Within PBEsol, Cu2InGaSe4 (I-4) (strained +4.5% in shear between [001] and [100]) is found to have a mean distance to the nearest neighbour of 2.423 Å, a shortest distance from Ga to its first shell of neighbours of 2.442 Å and a longest distance from Ga to its first shell of neighbours of 2.467 Å. Ba2SrCaTi4O12 (I4/mmm) ((110) in-plane biaxial strain of +2%, no out-of-plane cell relaxation) was studied in LDA, where its mean distance to the nearest neighbour equals 2.112 Å, its shortest distance from Ti to its first shell of neighbours equals 1.924 Å and its longest distance from Ti to its first shell of neighbours equals 2.031 Å. Mo2S2SeTe (P3m1) (+2% strain along the [0001] axis, no transverse cell relaxation) was studied in PBE+D3(BJ), where its mean distance to the nearest neighbour equals 2.503 Å, its shortest distance from Mo to its first shell of neighbours equals 2.427 Å and its longest distance from Mo to its first shell of neighbours equals 2.700 Å. Within PBE, a nanosheet of iron(II) selenide (remark: doubtful) is found to have a mean distance to the nearest neighbour of 2.311 Å, a height between the outermost atoms of 2.793 Å, a lattice constant a of 3.683 Å and a mean distance from the Se site to its 4 nearest neighbours of 2.311 Å.